Calculated properties

formula	symmetry	case	theory	result
CaY2ZrP4	P2/m	neutral Y vacancy (site 1 of 2), 32-atom cell	MS-PBEl	density of states within about 0.4 eV of the Fermi energy 0.323 states/eV per atom
Pt₄NiAu	P4/mmm, #123	neutral nickel vacancy (VNi), 24-atom host supercell	r2SCAN	density of states within about 0.4 eV of the Fermi energy 0.953 states/eV per atom; electron spin polarization in an energy window around E_F -11.45 %; total spin moment per cell 6.198 μB; largest on-site spin moment 1.089 μB